Computed values

Calculations on the reaction Hf(NEtMe)4 → Hf(NEtMe)3* + NEtMe* (Hf(NEtMe)4 = tetrakis(ethylmethylamido)hafnium) on amorphous Ta2O5 surface bearing 4.7 OH groups per nm² (1.27 nm² cell) with HSE06-D3(BJ)//r2SCAN+rVV10 (remark: r2SCAN+rVV10 missed its lab check on barriers; crowded by its periodic images; one patch of a glass that a learned potential made; other bonds change too; the slab has a lower form) yield an ETS − EIS, with the adsorbed state as initial state (IS) of 0.75 eV.
Calculations on the reaction HfI4 → HfI3* + I* on pristine (100) surface of TiN (1.16 nm² cell) with r2SCAN+rVV10 (remark: this method missed its lab check on barriers) yield an ETS − EIS, with the adsorbed state as initial state (IS) of 1.03 eV and an ETS relative to the separated reactants of -2.89 eV.
Calculations on the ligand transfer F* + HBr → Br* + HF, which hands Br to a top Zn atom (originally bonded to 4 F and 1 O) on fluorinated wurtzite ZnO(10-10) with 11.9 F/nm² (1.34 nm² cell) with ωB97M-V//r2SCAN+rVV10 (remark: r2SCAN+rVV10 missed its lab check on barriers; a higher saddle may lie on the way; the saddle covers only a later part of the step; the surface is metastable, as it has a lower form) yield a forward activation barrier starting from the adsorbed reactant of 0.06 eV, a transition state energy with respect to the separated reactants of -0.30 eV and an effective activation energy Ea,eff (largest uphill climb from any state to a later one, desorption included) of 0.26 eV.
Calculations on the reaction Hacac → C5H8O2* (in which the surface's Si-Si bond parts; Hacac = acetylacetone (enol)) on H-capped silicon (100)-(2×1) surface, one H on each atom of the dimers (1.18 nm² cell) with rev-vdW-DF2//r2SCAN+rVV10 (remark: r2SCAN+rVV10 missed its lab check on barriers) yield an ETS − EIS, with the adsorbed state as initial state (IS) of 1.37 eV and an ETS relative to the separated reactants of 1.02 eV.
With HSE06-D3(BJ)//r2SCAN+rVV10 with a ωB97M-V cluster correction, we obtain for the etch step (*O)2SiF2 + HCl(g) → (*O)SiClF2 + *OH (HCl breaking the Si-O back bond; once the site has reacted with 1 HF) on low-cristobalite SiO2(101) surface with 4.9 F per 100 Å² (1.63 nm² cell) (remark: r2SCAN+rVV10 missed its lab check on barriers) an E(TS) − E(adsorbed reactants) of 1.57 eV, a TS energy relative to isolated reactants of 1.38 eV, a ΔE‡_rev of 0.97 eV and an overall energy barrier (largest rise from any state to a later one) of 1.57 eV.
With HSE06-D3(BJ)//r2SCAN+rVV10, we obtain for the reaction O-H* + HfCp2Cl2 → O-Hf(C5H5)2Cl* + HCl (HfCp2Cl2 = dichlorobis(cyclopentadienyl)hafnium) on amorphous TiO2 surface bearing 4.1 OH groups per nm² (1.46 nm² cell) (remark: r2SCAN+rVV10 missed its lab check on barriers; a lower path may exist; one patch of a glass that a learned potential made; the saddle covers only part of the step) an ETS − EIS, with the adsorbed state as initial state (IS) of 0.74 eV and an ETS relative to the separated reactants of -0.92 eV.
Calculations on the reaction Si-O + NH3 → Si-NH2 + H-O of one molecule with one Si-O bond in Si2N2O in non-crystalline form (at one 1.61 Å bond picked as typical, with the attacked Si bonded to 3 O and 1 N, and the leaving O to 2 Si at an angle of 122° to the bond) with r2SCAN on r2SCAN+rVV10 geometries (remark: barely checked against measurements; a learned potential made the glass; other bonds change too; probably about 0.2 eV too low, to judge by coupled cluster on molecules; includes the molecule's move from another atom, where it may react more easily; the attacked bond doesn't fully break) yield an activation energy relative to the molecule's lowest-energy state next to the bond of 2.81 eV.
Calculations on the reaction butanal → butanal* (bound by its C and its O) on native oxide of tungsten, modeled as amorphous WO3 with 4.1 OH per nm² (1.46 nm² cell) with optB88-vdW//r2SCAN+rVV10 (remark: r2SCAN+rVV10 missed its lab check on barriers; a higher saddle may lie on the way; an unconfirmed saddle; one patch of a glass that a learned potential made) yield an ETS − EIS, with the adsorbed state as initial state (IS) of 1.04 eV and an ETS relative to the separated reactants of -0.14 eV.
With RPBE//r2SCAN+rVV10, we obtain for the etch step CHF3(g) → CHF2 (on 1 Mg and 1 O) + F (on 1 Mg) (CHF3 breaking its C-F bond) on MgO(100) (clean surface) (1.41 nm² cell) (remark: not checked against measurements) an E(TS) − E(adsorbed reactants) of 2.54 eV, a TS energy relative to isolated reactants of 2.71 eV, a ΔE‡_rev of 2.31 eV and an overall energy barrier (largest rise from any state to a later one) of 2.71 eV.
Calculations on the reaction H* + H* → H2(g) (recombinative desorption) at the two atoms of one dimer (Si-H and Si-H) on H-terminated Si0.5Ge0.5(001)-(2×1) (2.46 nm² cell) with rev-vdW-DF2//r2SCAN+rVV10 (remark: r2SCAN+rVV10 missed its lab check on barriers; one random arrangement of the alloy) yield an activation energy Ea of 2.47 eV and a reverse reaction barrier relative to the adsorbed product state of 0.66 eV.
Calculations on the reaction O-H* + ZrCl4 → O-ZrCl3* + HCl (first ligand exchange) on amorphous HfO2 with 6.7 OH groups per square nanometer (1.19 nm² cell) with r2SCAN+rVV10 (remark: this method missed its lab check on barriers; one patch of a glass that a learned potential made; the saddle may be that of another motion) yield a surface reaction barrier from the adsorbed reactant, E_act of 1.32 eV, an ETS relative to separated reactants of -1.43 eV, a reverse reaction barrier relative to the adsorbed product state of 0.01 eV and a maximum uphill energy along the full pathway through desorption, from any state to any later one of 1.32 eV.
Calculations on the etch step (*N)SiF3 + FNO(g) → *N(NO) + SiF4(g) (FNO breaking the last Si-N back bond; once the site has reacted with 2 HF) on amorphous Si3N4 terminated with 4.3 F atoms and 4.3 NH groups per nm² (at the Si that starts bonded to F at 1.57, F at 1.58, F at 1.58 and N at 1.67 Å, whose 1.67 Å bond breaks, 1.16 nm² cell) with RPBE//r2SCAN+rVV10 (remark: r2SCAN+rVV10 missed its lab check on barriers; a lower path may exist; its edge-sharing tetrahedra may be unusually reactive; one patch of a glass that a learned potential made; one site of one small amorphous model; the surface is metastable, as it has a lower form) yield an E(TS) − E(adsorbed reactants) of 0.62 eV, a TS energy relative to isolated reactants of 0.72 eV, an activation energy of the reverse reaction starting from the adsorbed products of 1.45 eV and a largest forward energy span between any two states of the reaction profile, including desorption of 0.72 eV.
Calculations on the reaction InCH3(g) + H* → InH(CH3)* (insertion in a surface bond) at a surface P atom on H-covered GaP(001)-2×2 (one H on each dimer, 1.18 nm² cell) with HSE06-D3(BJ)//r2SCAN+rVV10 (remark: not checked against measurements) yield a surface reaction barrier from the adsorbed reactant, E_act of 0.67 eV, an ETS relative to separated reactants of -0.15 eV, a backward reaction barrier of 1.22 eV and an overall energy barrier (largest rise from any state to a later one) of 0.67 eV.
Calculations on the ligand transfer Cl* + Hacac → acac* + HCl, which hands acac to a top Mg atom (originally bonded to 5 Cl) on MgCl2(10-14) slab (1.56 nm² cell) with HSE06-D3(BJ)//r2SCAN+rVV10 (remark: r2SCAN+rVV10 missed its lab check on barriers; a higher saddle may lie on the way; a lower path may exist; the saddle may be that of another motion) yield a forward activation barrier starting from the adsorbed reactant of 1.62 eV, a transition state energy with respect to the separated reactants of 0.38 eV and an activation energy of the reverse reaction, measured from the adsorbed products of 0.13 eV.
Calculations on the reaction [C6H5N]H* + Ru(EtCp)2 → [C6H5N]Ru(EtCp)* + EtCpH (Ru(EtCp)2 = bis(ethylcyclopentadienyl)ruthenium) at a full inhibitor layer of aniline (bound by aniline → C6H6N* + ½ H2; 3.4 per nm²) on bare WC(0001), ending in W (0.88 nm² cell) with rev-vdW-DF2//r2SCAN+rVV10 (remark: not checked against measurements; crowded by its periodic images) yield an ETS − EIS, with the adsorbed state as initial state (IS) of 2.07 eV.
Calculations on the reaction [C2H3O2]* + MoO2Cl2 → Cl* + [C2H3O2]MoO2Cl* at a full inhibitor layer of acetic acid (bound by AcOH → C2H3O2* + ½ H2; 7.6 per nm²) on bare (0001) face of ruthenium (1.57 nm² cell) with r2SCAN+rVV10 (remark: not checked against measurements; a lower path may exist; an unconfirmed saddle; the adsorbed precursor is ionized, so this holds only at about one per cell) yield an ETS − EIS, with the adsorbed state as initial state (IS) of 1.52 eV.